{"compound": "La-Co-Tl compound La6CoTl2", "space_group": "No. 38", "system": "gap: HSE06", "method": "r2SCAN+rVV10, with independent particles", "thickness for OD 3 at 193 nm [nm]": 56, "film n at 193 nm": 1.01, "extinction coefficient κ of the film at a wavelength of 193 nm": 2.02}